First-principles data

With HSE06 on r2SCAN geometries, we obtain for an In atom (with a share of the trapped electrons; neighbours O at 2.04 and 2.19 Å; nearest metal In at 2.86 Å; 1.75 Å from the defect) at an O vacancy (charge 0; the missing O was bonded to 2 In and 2 Zn; nearest metals In at 1.8 Å, In at 2.2 Å, Zn at 2.5 Å and Zn at 2.6 Å) in low-density a-InGaZnO₄ (ρ = 5.24 g/cm³) (remark: such values missed their lab check, which had only other elements; a learned potential made the glass; the sign means little, as η is near 1) a ¹¹⁵In quadrupole coupling C_Q (eQV_zz/h) of -551 MHz and an asymmetry parameter η of the electric field gradient tensor of 0.95.